First-principles data

Crystal, Symmetry, System, Functional, Remark, Result
Hf2ZrVO8, P-42m, -, DFT (PBEsol), -, density of states within about 0.4 eV of the Fermi level 0.226 states/eV per atom; spin polarisation near the Fermi level 99.59 %; largest spin moment on one atom 0.922 μB
W4CoGaS8, F-43m, keeping the Cr4CoGaS8 lattice, BEEF-vdW, -, density of states within about 0.4 eV of the Fermi level 0.526 states/eV per atom
Sc8Fe2InGa5, I4/mmm, -, AM05, -, density of states within about 0.4 eV of the Fermi level 0.553 states/eV per atom
In9SnBi2, P4/mmm, +0.5% (001) biaxial strain, DFT (PBEsol), -, density of states within about 0.4 eV of the Fermi level 0.511 states/eV per atom
TaNbMn, Imma, FM spin arrangement, WC, -, density of states within about 0.4 eV of the Fermi level 0.959 states/eV per atom; spin polarisation near the Fermi level 14.80 %; largest spin moment on one atom 0.896 μB
Nb3Ru6Ti2Al, Immm, -, rev-vdW-DF2, "doubtful: the average over energy may be far from the value at the Fermi level itself, and can even change the other way", density of states within about 0.4 eV of the Fermi level 0.854 states/eV per atom
Lu2Co3NiSi4, I2_12_12_1, -, BEEF-vdW, -, density of states within about 0.4 eV of the Fermi level 0.649 states/eV per atom
Al3Sb2As, Cmcm, under uniaxial strain of +1.2% in the [001] direction, mBEEF, -, density of states within about 0.4 eV of the Fermi level 0.323 states/eV per atom